DFT results

r²SCAN ΔSCF on r²SCAN+rVV10 geometries run on bare Cu(111), surface Cu atom (bonded to 9 Cu, and to S of the adsorbate; 0.1 Å above the adsorbate-free surface's top heavy atom) beside intact adsorbed PhSH, coverage 1.14 per nm² (remark: its lab check passed, but had no case like this) finished: Cu 2p3/2 binding energy (referenced to the Fermi level, calibrated to one measured line) = 932.78 eV, Cu 2p3/2 binding energy shift relative to the substrate peak = -0.02 eV, initial-state contribution to the Cu 2p3/2 core-level shift relative to the substrate peak = 0.00 eV, relaxation contribution to the Cu 2p3/2 chemical shift with respect to the substrate peak = -0.02 eV